Calculations on monoclinic GeCO₄ (space group P2, #3) (fixed SiCO₄ cell) with DFT-PBEsol yield an average nearest-neighbor distance of 1.473 Å and an average Ge-site bond length (4 nearest neighbors) of 1.741 Å.

Calculations on trigonal PtCu₂ (space group P-3m1, #164) (fixed PtNi₂ cell) with DFT-PBEsol yield an average nearest-neighbor distance of 2.497 Å and an average Cu-site bond length (12 nearest neighbors) of 2.576 Å.

Calculations on trigonal ordered Mg₀.₂₅Zn₀.₇₅O (space group P3m1, #156) (biaxially strained by -2.25% in the (10-10) plane) with vdW-DF-C09 yield a hole conductivity effective mass (directional harmonic mean) of 0.834 m_0.

Calculations on orthorhombic PtSn₄ (space group Ccce, #68) ([001] axis strained uniaxially by +3%) with DFT-PBEsol (remark: doubtful: the k-mesh, or the interpolation on it, may be too coarse) yield an energy difference ΔE with respect to the unstrained lattice of 7.090 meV/atom and an applied uniaxial stress (σ > 0 for tension) of 3.343 GPa.